When orthorhombic AuAgIn₃Sn [Pmm2] is calculated with DFT-HSE06, the density of states within about 0.4 eV of the Fermi energy is 0.331 states/eV per atom.

When monoclinic TiZn₂Ge [C2/m] is calculated with HSE12+SOC, the density of states within about 0.4 eV of the Fermi energy is 0.231 states/eV per atom.